Simulation summary

We ran r²SCAN on LaTa4O12 [Im-3m] and found that its nearest neighbours (Ta–O) is 1.97 Å and its nearest neighbours (La–O) is 2.68 Å.
We ran r²SCAN on hexagonal Zr7Bi2 [P-62m] and found that its nearest neighbours (Zr–Zr) is 2.78 Å and its nearest neighbours (Zr–Bi) is 3.03 Å.
We ran r2SCAN+rVV10 on C30H30O6S2 [C2] and found that its nearest neighbours (C–H) is 1.08 Å, its nearest neighbours (C–O) is 1.37 Å, its nearest neighbours (C–C) is 1.39 Å and its nearest neighbours (O–S) is 1.50 Å.
When orthorhombic Ti4Ru3Cu [Pmmm] is calculated with r²SCAN, the nearest neighbours (Ti–Ru) is 2.64 Å and the nearest neighbours (Ti–Cu) is 2.65 Å.